PET-OMat-S+D3(BJ) (machine-learned potential) run on SrCaH4 in P4/mmm, 1 + 1 superlattice finished: bulk modulus B0 = 40 GPa